single H atom trapped in an O vacancy in amorphous InGaZnO4, cooled at 3 K/ps, charge +1, with H bonded to Ga at 1.61 Å, In at 1.99 Å, and 2.52 Å from the nearest O | DFT-r2SCAN (remark: a learned potential made the glass; this method's wavenumbers just missed their lab check) | ω_max of H (harmonic) 1805 cm-1 | Bader charge of H -0.47 e